crystal, space group, theory, remark, relative energy of a competing I4 phase (this structure = 0) [eV atom⁻¹]
MoOF4, P21/c, rev-vdW-DF2, has imaginary modes, 0.001